Calculated properties

compound, space group, case, functional, remark, result
Ti4AuGaC2, P-6m2, "neutral C vacancy, 32-atom cell, from the pure elements", DFT (PBEsol), -, formation energy 2.89 eV
potassium titanium iron oxide (K2TiFeO6), P4mm, "Va_Fe[0] defect, 40 atoms per supercell, pure elements as reference", DFT (r2SCAN), doubtful, formation energy 5.28 eV
indium aluminum oxide (InAlO3), R3c, -, GW (G0W0 from r2SCAN), -, calculated band gap 4.47 eV
SrCaIr2Si2, P4mm, "neutral Ca-on-Sr antisite, 24-atom cell", HISS, -, density of states within about 0.4 eV of the Fermi level 0.374 states/eV per atom
intermetallic Nb7Mo (100), I4/mmm, d_slab = 11.5 Å, SG4, -, work function 4.50 eV
CeIrAlH2, P63/mmc, "N substituting for H, 1 in 12", DFT (PBEsol), -, density of states within about 0.4 eV of the Fermi level 1.529 states/eV per atom; spin polarisation near the Fermi level 27.02 %; largest spin moment on one atom 0.313 μB
tin(II) selenide, P21/m, "freestanding sheet, thickness of 4 layers", DFT (r2SCAN), "doubtful: the cells may differ in a second way, such as a distortion that only some of them made, so their differences needn't come from the stated change", electron effective mass 0.16 m_e
ScTi2InC, P2/m, -, DFT (r2SCAN), -, density of states within about 0.4 eV of the Fermi level 0.651 states/eV per atom
ordered NbMoS2.5Se1.5, P1, "Sb_Se defect (site 1 of 3), 1 out of 6", HSE06+D3(BJ), "doubtful: the cells may differ in a second way, such as a distortion that only some of them made, so their differences needn't come from the stated change", substitution energy 1.67 eV
intermetallic Ti2Ru3Ni2Al3, C2/m, -, MACE-MPA-0 (machine-learned potential), -, bulk modulus 189 GPa
cobalt germanide (Co5Ge3), P63/mcm, "Pb_Ge defect, 1 out of 12", HISS, "doubtful: the run may have ended in a false, metastable or unconverged electronic or spin state", density of states within about 0.4 eV of the Fermi level 0.157 states/eV per atom; spin polarisation near the Fermi level 27.74 %; net spin moment of the cell 27.99 μB; largest spin moment on one atom 1.918 μB
ZnInGeN3, P21, "Ga substituting for Ge, 1 in 6", DFT (r2SCAN), -, lattice constant a 5.716 Å; lattice constant b 5.333 Å; lattice constant c 5.735 Å; mean distance from the doped site to its 4 nearest neighbours 1.934 Å; change in volume per atom 0.232 %
Fr3As, P63/mmc, "(0001) surface, 11.3 Å film", r2SCAN+D3(BJ)+SOC, doubtful, work function 1.64 eV
cesium palladium telluride (Cs2PdTe2), Pbam, -, r2SCAN+D3(BJ), -, formation energy -0.97 eV/atom
intermetallic Ca2Mg4Zn (0001), R-3m, d_slab = 14.8 Å, PBEsol+D3(BJ), doubtful: it includes the strain energy of another functional's geometry, surface energy 0.91 J/m2
intermetallic IrCo2Cu2Al5 (010), C2/m, d_slab = 8.0 Å, BLYP, -, density of states within about 0.2 eV of the Fermi level 0.571 states/eV per atom